First-principles data

InGaZnO$_4$ in the amorphous state, O atom (bonded to 2 In and 1 Ga; 2.96 Å from the defect) at interstitial H (charge -1; as a hydroxyl; nearest metals Ga at 2.4 Å, Ga at 2.5 Å, Ga at 2.7 Å, In at 2.8 Å and Ga at 2.9 Å) | HSE06 on r2SCAN geometries (remark: such values missed their lab check; a learned potential made the glass; it may ionize in a larger cell; metals trap two of the electrons, and in HSE06 such forms are almost never as stable as charge +1) | ¹⁷O quadrupole coupling constant (C_Q): 5.72 MHz